Computed values

Within DFT (r2SCAN), rhombohedral AgBa4Cu5 (R3m) is found to have a formation energy from the elements of -0.04 eV per atom.
Within r²SCAN+rVV10, monoclinic As12GdSb11Te36 (Cm) is found to have a formation energy from the elements of -0.11 eV per atom.